| formula | space group | case | method | remark | result |
|---|---|---|---|---|---|
| MnTe | Fm-3m | (110) surface, 9.9 Å film | DFT-PBEsol | not the ground state | average DOS within approximately ±0.2 eV of the Fermi level 0.762 states/eV per atom; spin polarization ratio near the Fermi energy -33.65 %; largest local magnetic moment (spin contribution) 3.977 μ_B |
| InGaSeTe | R3m, rhombohedral | - | DFT (LDA) | doubtful | arithmetic mean of the Voigt and Reuss shear moduli 16.94 GPa; VRH Young's modulus 42.36 GPa; stiffness matrix element C11 71.75 GPa; stiffness matrix element C12 21.30 GPa; stiffness matrix element C13 13.49 GPa; stiffness matrix element C33 33.82 GPa |
| chalcopyrite Ga₂PAs(1 1 0) surface | - | d_slab = 13.7 Å | PBE+D3 | - | VBM depth below vacuum 5.1 eV |
| AgGaSeTe | P3m1 | (11-20) surface, 7.7 Å film | PBE+D3(BJ) | - | theoretical minimum direct energy gap 1.223 eV |